Q: What does DD-PBE0 on HSE06 geometries give for a Cl substitutional on C in 4H-SiC (#186) (4H polytype, charge +2, spin 1/2, on the hexagonal site of C, about Cs symmetry, nucleus: C with 4 Si at 1.88 to 1.89 Å, 4.38 Å from the atom with the most spin, mean of 3 alike)?
A: The carbon-13 contact hyperfine coupling is 23.1 MHz, the axial component b of the carbon-13 hyperfine tensor (A∥ = a + 2b) is 1.20 MHz and the spin density integrated over the atom's Voronoi cell is 0.014 electrons.